Computed values

1. w-Al0.67Sc0.33N(0001) capacitor (Mo(110) electrodes, shorted, V = 0), 8 cation planes thick, ordered alloy with zigzag chains of the rarer cation, bcc Mo strained to fit the film, abrupt single-domain model, with Al in place of all the outermost cations at its top interface, at the bottom electrode: PBEsol on r2SCAN+rVV10 geometries (remark: the same calculation in r2SCAN+rVV10 missed its lab check; includes any change in the interface's bonding) change in the electron barrier on polarization switching (pointing away from the electrode minus toward it) -0.49 eV
2. zero-bias MIM junction of FE Hf0.5Zr0.5O2(001) (Pca2_1) with W(110) on both sides, 8 cation planes thick, ordered alloy, bcc W strained to fit the film, abrupt single-domain model, polarization counted from cubic fluorite, with Ru in place of the metal of the electrode's first plane at its top interface, at the top electrode: PBEsol with a finer k-mesh on r2SCAN+rVV10 geometries (remark: the same calculation in r2SCAN+rVV10 missed its lab check; an electrode reconstructed; includes any change in the interface's bonding) change in the electron barrier on polarization switching (pointing away from the electrode minus toward it) -0.50 eV
3. RuAl(110)/Pca2_1-Hf0.5Zr0.5O2(001)/RuAl(110) heterostructure under short-circuit boundary conditions, 8 cation planes thick, ordered alloy, CsCl-type RuAl strained to fit the film, abrupt single-domain model, polarization counted from cubic fluorite, with 1 O added for each outermost cation at its top interface, at the bottom electrode: RPBE on r2SCAN+rVV10 geometries (remark: the same calculation in r2SCAN+rVV10 missed its lab check; an electrode reconstructed; includes any change in the interface's bonding) change in the electron barrier on polarization switching (pointing away from the electrode minus toward it) -0.15 eV
4. zero-bias MIM junction of FE HfO2(111) (Pca2_1) with Ru(0001) on both sides, 6 cation planes thick, hcp Ru strained to fit the film, abrupt single-domain model, polarization counted from cubic fluorite, with 1/2 O removed and 1/2 F added for each outermost cation at its top interface, at the bottom electrode: r2SCAN+rVV10 (remark: this method missed its lab check; includes any change in the interface's bonding) change in the electron barrier on polarization switching (pointing away from the electrode minus toward it) -0.27 eV, effective screening length -0.034 Å